DFT results

molybdenum(IV) telluride, 2D sheet by PBE → ionization energy 4.87 eV
GeSSe, sheet, -1.5% biaxial strain in its plane by HSE06 (remark: doubtful) → ionization energy 6.31 eV
Tl2S, sheet by r²SCAN → ionization energy 4.77 eV
BSb, sheet by r²SCAN → ionization energy 4.66 eV
Bi2Te2Se, sheet by PBE0@PBE → ionization energy 5.98 eV
BiSbS3, 2D sheet by LDA → ionization energy 6.19 eV
stannous selenide, 2D sheet, +1.5% biaxial strain in its plane by r²SCAN (remark: doubtful: it relaxed to a cell whose proportions differ from the given one's by over 8%) → ionization energy 4.90 eV
plumbous oxide, 2D sheet by PBE → ionization energy 4.66 eV
indium(II) sulfide, 2D sheet, on the lattice of InSe by HSE06@PBE → ionization energy 6.65 eV
Al2TeSe, sheet, +2% biaxial strain in its plane by PBEsol (remark: doubtful) → ionization energy 5.50 eV
chromium phosphorus tetrasulfide, 2D sheet by PBE+U → ionization energy 5.93 eV
PtSnS4, 2D sheet, +2.4% biaxial strain in its plane by PBEsol → ionization energy 6.19 eV
SnGeSb4Te8, sheet by LDA → ionization energy 4.69 eV
ZrHf2Se6, 2D sheet, +1.5% biaxial strain in its plane by PBEsol → ionization energy 5.63 eV
Sc2Bi2Se3TeS2, 2D sheet by PBEsol (remark: doubtful) → ionization energy 5.89 eV
GeBi2STe3, 2D sheet by HSE06 (remark: doubtful) → ionization energy 5.52 eV